Calculated properties

Sn3ZnO4 (Amm2) / mBJ / direction-averaged hole mass mh (harmonic mean) 0.806 m₀
Ag2ZnSiSe4 (I-4) / r2SCAN+rVV10 (remark: doubtful) / direction-averaged hole mass mh (harmonic mean) 0.425 m₀
Cd₂Zn₄S₃Te₃ (#156) / r²SCAN / direction-averaged hole mass mh (harmonic mean) 0.326 m₀
InGeO₃ (#162) / WC / direction-averaged hole mass mh (harmonic mean) 0.771 m₀
Li₂Ag₂TiS₄ (#21) / r²SCAN / direction-averaged hole mass mh (harmonic mean) 0.768 m₀
B₅N₃P₂ (#44) / TASK / direction-averaged hole mass mh (harmonic mean) 0.322 m₀
Ca2Zn4S2TeSe3 (C2) / r²SCAN / direction-averaged hole mass mh (harmonic mean) 1.024 m₀
MgCdZn₂Se₄ (#38) / LDA / direction-averaged hole mass mh (harmonic mean) 0.263 m₀
Cs2YSbTe4 (P2/m) / LDA / direction-averaged hole mass mh (harmonic mean) 0.347 m₀
CsNaCdS₂ (#156) / LDA (VWN) / direction-averaged hole mass mh (harmonic mean) 0.807 m₀
Ta₃NbN₄O₄ (#8) / GGA-PBEsol (remark: doubtful) / direction-averaged hole mass mh (harmonic mean) 1.091 m₀
InSnO₃ (#162) / SCAN / direction-averaged hole mass mh (harmonic mean) 0.823 m₀
LaPtAsO6 (P312) / HSE (remark: doubtful) / direction-averaged hole mass mh (harmonic mean) 2.841 m₀
In₃Ga₂Sb₅ (#119) / AK13 (remark: doubtful: the gap is so narrow that the bands may be inverted) / direction-averaged hole mass mh (harmonic mean) 0.054 m₀
CsBeAs (#187) / vdW-DF3-opt1 / direction-averaged hole mass mh (harmonic mean) 0.385 m₀ / VRH shear modulus G 28.79 GPa / modulus of elasticity (Hill average) 69.87 GPa / total-energy difference E − E_C2/m 78.53 meV/atom / isotropic Poisson ratio (VRH) 0.213
La₂Ti₂GeO₉ (#12) / r²SCAN (remark: doubtful) / direction-averaged hole mass mh (harmonic mean) 3.323 m₀